Computed values

When LiCdInSe3 (Cm) (+3% biaxial strain in the (010) plane) is calculated with GGA-PBEsol, the atomic volume is 27.5 Å3/atom.

When ZrAgCu<sub>2</sub>LiSe<sub>4</sub> (P-42m) is calculated with PET-MAD-S 1.6 (machine-learned potential), the atomic volume is 23.3 Å3/atom.

We ran EAM (force field) on Ni<sub>2</sub>Co<sub>3</sub>Pd<sub>2</sub> (R3m) ((11-20) in-plane biaxial strain of -2%) and found that its atomic volume is 12.1 Å3/atom.

We ran PET-OMat-S (machine-learned potential) on Sc3SbTe2 (C2/m) (Immm order) and found that its atomic volume is 25.7 Å3/atom.